{"formula": "Ni-Ir compound Ni₃Ir", "sg": "Pnma", "xc": "DFT-r2SCAN", "minimum nickel–iridium bond distance d_min [Å]": 2.50, "d_NN(Ni–Ni) [Å]": 2.52}
{"formula": "francium magnesium selenide Fr₂MgSe₂", "sg": "Ibam", "xc": "r2SCAN+rVV10", "minimum magnesium–selenium bond distance d_min [Å]": 2.60, "minimum francium–selenium bond distance d_min [Å]": 3.70}
{"formula": "Y2SiI2", "sg": "R-3m", "xc": "r2SCAN+rVV10", "minimum yttrium–silicon bond distance d_min [Å]": 2.88, "minimum yttrium–iodine bond distance d_min [Å]": 3.15}
{"formula": "C₂H₈CaO₆P₂", "sg": "C2/c", "xc": "r2SCAN+rVV10", "minimum hydrogen–oxygen bond distance d_min [Å]": 1.00, "minimum hydrogen–carbon bond distance d_min [Å]": 1.09, "minimum phosphorus–oxygen bond distance d_min [Å]": 1.51, "minimum calcium–oxygen bond distance d_min [Å]": 2.36}
{"formula": "Sc4Pt3Sn", "sg": "R-3m", "xc": "DFT-r2SCAN", "minimum scandium–platinum bond distance d_min [Å]": 2.73, "minimum scandium–tin bond distance d_min [Å]": 2.96}
{"formula": "Ba-Ga-Sn compound Ba₂GaSn₆", "sg": "Fm3̄m", "xc": "DFT-r2SCAN", "minimum gallium–tin bond distance d_min [Å]": 2.99, "minimum barium–tin bond distance d_min [Å]": 3.70}
{"formula": "radium strontium cobalt oxide RaSr₂CoO₅", "sg": "I4/mcm", "xc": "r2SCAN+U", "minimum cobalt–oxygen bond distance d_min [Å]": 1.79, "minimum strontium–oxygen bond distance d_min [Å]": 2.50, "minimum radium–oxygen bond distance d_min [Å]": 2.85}
{"formula": "rubidium manganese zirconium selenide Rb₂MnZrSe₄", "sg": "Fddd", "xc": "r2SCAN+rVV10", "minimum zirconium–selenium bond distance d_min [Å]": 2.52, "minimum manganese–selenium bond distance d_min [Å]": 2.54, "minimum rubidium–selenium bond distance d_min [Å]": 3.69}
{"formula": "O₈P₂PaRb", "sg": "P3̄", "xc": "DFT-r2SCAN", "minimum phosphorus–oxygen bond distance d_min [Å]": 1.48, "minimum protactinium–oxygen bond distance d_min [Å]": 2.17, "minimum rubidium–oxygen bond distance d_min [Å]": 3.18}
{"formula": "rubidium aluminum neptunium oxide Rb₂AlNp₃O₁₂", "sg": "C2/m", "xc": "r2SCAN+U", "minimum aluminum–oxygen bond distance d_min [Å]": 1.89, "minimum neptunium–oxygen bond distance d_min [Å]": 1.91, "minimum rubidium–oxygen bond distance d_min [Å]": 3.14}
{"formula": "calcium platinum silicide Ca₃Pt₂Si₄", "sg": "C2/m", "xc": "DFT-r2SCAN", "minimum platinum–silicon bond distance d_min [Å]": 2.37, "minimum calcium–silicon bond distance d_min [Å]": 3.07}
{"formula": "HfZr2B6", "sg": "P6/mmm", "xc": "DFT-r2SCAN", "d_NN(B–B) [Å]": 1.82, "minimum hafnium–boron bond distance d_min [Å]": 2.53, "minimum zirconium–boron bond distance d_min [Å]": 2.54}
{"formula": "magnesium rhodium germanide Mg₃Rh₄Ge", "sg": "P4/mmm", "xc": "DFT-r2SCAN", "minimum magnesium–rhodium bond distance d_min [Å]": 2.60, "minimum rhodium–germanium bond distance d_min [Å]": 2.60}
{"formula": "sodium iron oxide Na₃FeO₃", "sg": "Cc", "xc": "r2SCAN+U", "minimum iron–oxygen bond distance d_min [Å]": 1.85, "minimum sodium–oxygen bond distance d_min [Å]": 2.22}
{"formula": "Fe3Al", "sg": "Fm-3m", "xc": "DFT-r2SCAN", "minimum iron–aluminum bond distance d_min [Å]": 2.50, "d_NN(Fe–Fe) [Å]": 2.50}
{"formula": "NpBi", "sg": "Fm-3m", "xc": "r2SCAN+rVV10", "minimum neptunium–bismuth bond distance d_min [Å]": 3.22}
{"formula": "Y-Mg-Au compound YMg₂Au", "sg": "F4̄3m", "xc": "DFT-r2SCAN", "d_NN(Mg–Mg) [Å]": 3.03, "minimum yttrium–gold bond distance d_min [Å]": 3.03, "minimum yttrium–magnesium bond distance d_min [Å]": 3.03}
{"formula": "scandium iron aluminum boride Sc₂Fe₅AlB₂", "sg": "P4/mbm", "xc": "DFT-r2SCAN", "minimum iron–boron bond distance d_min [Å]": 2.13, "minimum scandium–boron bond distance d_min [Å]": 2.49, "minimum iron–aluminum bond distance d_min [Å]": 2.59}
{"formula": "Cs₂LiPS₄", "sg": "P1̄", "xc": "r2SCAN+rVV10", "minimum phosphorus–sulfur bond distance d_min [Å]": 2.04, "minimum lithium–sulfur bond distance d_min [Å]": 2.41, "minimum cesium–sulfur bond distance d_min [Å]": 3.39}
{"formula": "sodium zinc fluoride Na₃Zn₄F₁₂", "sg": "Im3̄", "xc": "DFT-r2SCAN", "minimum zinc–fluorine bond distance d_min [Å]": 1.99, "minimum sodium–fluorine bond distance d_min [Å]": 2.29}
{"formula": "rubidium manganese iron chloride RbMnFe₂Cl₈", "sg": "C2/m", "xc": "r2SCAN+U+rVV10", "minimum iron–chlorine bond distance d_min [Å]": 2.22, "minimum manganese–chlorine bond distance d_min [Å]": 2.48, "minimum rubidium–chlorine bond distance d_min [Å]": 3.29}
{"formula": "titanium tin sulfide TiSnS₃", "sg": "P2₁/m", "xc": "r2SCAN+rVV10", "minimum titanium–sulfur bond distance d_min [Å]": 2.41, "minimum tin–sulfur bond distance d_min [Å]": 2.56}
{"formula": "francium protactinium oxide Fr₅PaO₅", "sg": "C2/m", "xc": "r2SCAN+rVV10", "minimum protactinium–oxygen bond distance d_min [Å]": 2.10, "minimum francium–oxygen bond distance d_min [Å]": 2.88}
{"formula": "Sc-Ni-Pd compound Sc₂NiPd", "sg": "P4/mmm", "xc": "DFT-r2SCAN", "minimum scandium–nickel bond distance d_min [Å]": 2.74, "minimum scandium–palladium bond distance d_min [Å]": 2.84}